Simulation summary

Compound, Symmetry, Method, Unscreened plasma frequency [eV], √⟨v_F²⟩ [×10⁵ m/s], Bulk resistivity × electron mean free path [×10⁻¹⁶ Ω m²], Minimum plasma energy ħω_p [eV], max. plasma freq. [eV], Resistivity × MFP along the best axis [×10⁻¹⁶ Ω m²]
AuCuZn2, I4/mmm, r2SCAN, 9.42, 14.0, 7.85, 9.09, 10.05, 7.11